orthorhombic GdRuGe (Pnma) / r2SCAN / bulk elastic modulus: 126 GPa
tetragonal TlTe (I4/mcm) / r²SCAN+rVV10 / energy liberated on incorporation of O₂: 3.43 eV per molecule / first-step O₂ uptake by mass: 12.0 %
orthorhombic VOF₂ (Pna2₁) / r²SCAN+U / crystal density: 3.42 g/cm³ [experiment: VOF2 (phase not stated): density 3.396 g/cm³ (293 K, pycnometry)]
tetragonal CrNi₆Si (P4/mmm) / r2SCAN / crystal density: 8.35 g/cm³ / energy relative to competing phases: 48 meV/atom / cohesive energy Ec: 4.68 eV/atom / density of states at the Fermi energy: 0.95 per eV per atom
orthorhombic Na₂VO₃ (Fddd) / r²SCAN+U / crystal density: 3.77 g/cm³ / energy relative to competing phases: 84 meV/atom
RbLiWO4 (F-43m) / r²SCANh / V/N: 21.0 Å³ per atom
orthorhombic RbLuHfO₄ (Pmc2₁), compare: mixture / PBEsol / V_PBEsol: 14.10 Å³ per atom / E_form at the PBEsol level: -3.113 eV/atom
trigonal ordered CdSe₀.₅S₀.₅ (P3m1) / HSE06 / enthalpy of formation: -0.76 eV/atom